## InGa2As2Sb (space group No. 156), (11-20) surface plane, 6.4 Å film
HSE06+D3(BJ) results
calculated minimum direct band gap: 1.026 eV

## GeSb2Se2Te2 (space group No. 160)
rev-vdW-DF2 results
effective mass of electrons: 0.14 mₑ

## FeB-type YNi, (010) surface plane, 4.1 Å film
DFT (r2SCAN) results
remark: doubtful
N(E) within ~0.2 eV of EF: 0.439 states/eV per atom

## ordered Sn0.5Si0.5O2 (space group No. 31), (100) surface plane, 7.4 Å film
PBE+D3(BJ) results
remark: doubtful: it includes the strain energy of another functional's geometry
specific surface energy: 1.71 J/m²

## GeSi3 (space group Cmcm)
HSE06@PBE results
calculated minimum direct band gap: 1.153 eV

## VSnSe4 (space group P2/m), sheet, 2 layers
PBE+D3(BJ) results
energy of cleavage: 0.49 J/m²

## NbWS2Se2 (space group P-6m2), neutral W vacancy, 24-atom cell, from the pure elements
r2SCAN+D3(BJ) results
ΔEf: 4.87 eV

## Ga2O3, (100) slab, about 12 Å thick
HSE06+D3(BJ) results
EA: 4.22 eV